{"formula": "AgSn5", "sg": "Cmmm", "xc": "r²SCAN", "Ag–Sn nearest-neighbor distance [Å]": 2.96, "Sn–Sn nearest-neighbor distance [Å]": 3.20}